Q: What does PBEsol give for H at the Σ7(321)[-111] symmetric tilt GB in bcc Mo (solute coverage 1.08 atoms/nm²) (remark: the same calculation in r2SCAN missed its lab check)?
A: The segregation energy from its most stable site in bulk Mo (negative if bound) (most stable site) is -0.82 eV.